DFT results

compound	space group	system	functional	remark	result
trigonal Cs₂CuGaCl₆	No. 164	-	PBEsol	-	calculated density 3.833 g/cm³; nearest-neighbor distance averaged over all atoms 2.633 angstrom; cell length a 7.121 angstrom; c-axis lattice parameter 6.035 angstrom; mean distance between the gallium site and the 6 closest atoms 2.384 angstrom
trigonal WTeMoO₉	No. 164	P-3m1 chemical order, 100% hetero-pairs	PET-OMat-S (machine-learned potential)	-	volume 14.0 Å³ per atom
triclinic MgV₇O₁₂	No. 1	-	r2SCAN	-	net magnetic moment μ 0.15 μB per atom
tetragonal FePtNi₆	No. 123	sheared by +1.12% between the [100] and [001] axes	PBE	-	mean density of states in a window of roughly ±0.2 eV centred on EF 1.185 states/eV per atom; spin polarization near the Fermi level -65.43 %; maximum spin magnetic moment on a single atom 2.899 μB
orthorhombic Cu₂FeSnS₄	No. 42	+1.5% equibiaxial strain in (001)	PBE	-	maximum spin magnetic moment on a single atom 3.122 μB; total energy per atom referenced to zero strain 2.101 meV per atom; average in-plane normal stress (+ tensile, − compressive) 1.175 GPa
WTi3Si4	Pm	-	r2SCAN	doubtful: it includes the strain energy of another functional's geometry	formation energy -0.58 eV/atom
orthorhombic Ag₂Sc₂TeSe₃	No. 42	-	MACE-MPA-0 (machine-learned potential)	-	formation energy -0.89 eV/atom
WVSe4	P-6m2	on the lattice of WMoSe4	r2SCAN	doubtful: the gap is so narrow that the bands may be crossed or inverted	calculated band-gap energy 0.12 eV
TlCaLaMoO6	F-43m	-	PBE	-	formation energy -2.24 eV/atom
CuGaSSe	I212121	-	PW91	-	volume 20.8 Å³ per atom
rhombohedral Mg₆ZnS₇	No. 166	under uniaxial strain of +2% in the [0001] direction, other dimensions fixed	PBEsol	-	mh* (harmonic average over directions) 0.961 m₀; total energy per atom referenced to zero strain 3.109 meV per atom; uniaxial normal stress (compression negative) 2.998 GPa
rhombohedral Fe₂CoMn	No. 160	-0.5% equibiaxial strain in (0001)	PBEsol	doubtful	net magnetic moment μ 0.90 μB per atom